DFT results

crystal	space group	case	method	remark	result	expt.
cubic boron nitride	-	+1% uniaxial strain along [001]	DFT-PBEsol	-	total energy per atom referenced to zero strain 1.265 meV atom⁻¹; uniaxial stress (tension positive) 7.250 GPa	-
trigonal AgCu3Pt2	P3m1	-	DFT-r2SCAN	-	electrical resistivity at 300 K 4 μΩ cm	-
YLuO2H2	P-4m2	-	DFT (LDA)	-	m_h* (harmonic average over directions) 1.506 m0	-
Zn2Sn2As3Sb	C2	-	DFT-r2SCAN	-	formation energy per atom -0.2 eV/atom	-
cubic Ca2HgSi	Fm-3m	-	MACE-MPA-0 (machine-learned potential)	-	formation energy per atom -0.5 eV/atom	-
tetragonal TiPd	P4/nmm	-	MS-B86bl	-	formation energy per atom -0.6 eV/atom	-
rock-salt BaO	Fm-3m	-	r2SCANh	-	calculated energy gap 3.1 eV	band gap = 3.8 eV (cubic, 300 K)
orthorhombic BaSrMg	Imma	-	DFT-PBEsol	-	formation energy per atom 0.0 eV/atom	-
Ni4AuAl3	P4/mmm	-	DFT-HSE06	doubtful: it includes the strain energy of another functional's geometry	formation energy per atom -0.5 eV/atom	-
monoclinic Nb3C2	C2/m	-	DFT-r2SCAN	-	electrical resistivity at 300 K 39 μΩ cm	-
cubic Pb6SiO8	F-43m	-	DFT-r2SCAN	-	lowest zone-center optical phonon frequency (negative if imaginary) -29.68 cm-1	-
trigonal Ga2AlPSb2	P3m1	-	DFT-HSE06	without LO-TO splitting	highest optical phonon frequency at Γ 357 cm-1	-
wurtzite cadmium(II) selenide	P63mc	+1.5% uniaxial strain along [11-20], other dimensions held	DFT-HSE06	-	calculated minimum direct energy gap 1.517 eV	unstrained CdSe (P63mc): band gap = 1.8 eV (295 K)
rhombohedral CaLaNS	R3m	-	PET-MAD-S 1.6 (machine-learned potential)	-	atomic volume 21 Å³ per atom	-
triclinic Sc2Cl2I3Br	P1	-	PBE0-1/3	-	calculated energy gap 4.6 eV	-
monoclinic Ga4PN2Sb	Pm	-	SevenNet-0 (machine-learned potential)	doubtful: it relaxed to a cell whose proportions differ from the given one's by over 8%	formation energy per atom -0.1 eV/atom	-
trigonal AlPSiS	P3m1	-	PET-OMat-S+D3(BJ) (machine-learned potential)	-	atomic volume 20 Å³ per atom	-
cubic K2PdH6	Fm-3m	-	DFT-PBEsol	-	atomic volume 15 Å³ per atom	-
Ti5W4	P-3m1	on the lattice of V5W4	DFT-HSE06	-	calculated energy gap 0.0 eV	-
hexagonal zinc(II) sulfide	P6222	-	DFT-HSE06	-	calculated energy gap 2.5 eV	ZnS (sphalerite, F-43m): band gap = 3.67 eV
monoclinic SnSi2	C2/m	-	DFT-PBEsol	without LO-TO splitting	highest optical phonon frequency at Γ 492 cm-1	-
rhombohedral Cd6BeS7	R3m	-	DFT-r2SCAN	-	lowest zone-center optical phonon frequency (negative if imaginary) 22.92 cm-1; relative permittivity ε_r (electronic contribution, averaged over directions) 5.417; directionally averaged long-wavelength refractive index 2.327	-
rhombohedral Sr3Ca3GeS8	R-3m	-	r2SCAN+rVV10	-	formation energy per atom -2.0 eV/atom	-
Ni3SnN	Pm-3m	-	SevenNet-l3i5 (machine-learned potential)	-	atomic volume 12 Å³ per atom	-